Computed values

| formula | symmetry | method | result |
|---|---|---|---|
| Ca2AuCuP2 | P-6m2 | DFT-PBEsol | elastic stiffness constant C33 88.54 GPa; elastic stiffness constant C44 36.81 GPa; Poisson's ratio from the Hill-averaged bulk and shear moduli 0.269; longitudinal wave speed cL in a polycrystal 4.847 km s⁻¹; polycrystalline transverse sound velocity 2.725 km s⁻¹; θD from the mean sound velocity 337.3 K |
| Zn₄SnGeO₈ | F4̄3m | PET-MAD-S 1.6 (machine-learned potential) | longitudinal wave speed cL in a polycrystal 6.297 km s⁻¹; polycrystalline transverse sound velocity 3.029 km s⁻¹; θD from the mean sound velocity 457.0 K |